Simulation summary

## BiCl4 (Cmmm)
PBE+D3(BJ) results
density of states N(E) averaged over approximately E_F ± 0.4 eV: 0.202 states/eV per atom

## TaP4 (P4/mmm)
PBEsol results
density of states N(E) averaged over approximately E_F ± 0.2 eV: 0.397 states/eV per atom